Computed values

r2SCAN meta-GGA run on Fe₂Co₂N (P4/mmm, #123) finished: DOS within ~0.2 eV of EF = 0.703 states/eV per atom, near-EF spin polarization = -70.74 %, largest local magnetic moment (spin contribution) = 2.760 μB